DFT results

[rev-vdW-DF2] (10-10) surface of AlN with one NH2 group bonded to each outermost aluminum and one hydrogen atom to each outermost nitrogen, band of the wag of CH2 bonded to C and N (2 modes per cell) at the reacting site after the step N-H* + Hf(NEtMe)4 → N-Hf(NEtMe)3* + HNEtMe, simulation cell of 0.9 nm² (remark: not checked against measurements; the product may have lower forms): integrated IR absorption intensity per cell, polarised along the surface normal = 0.1 km/mol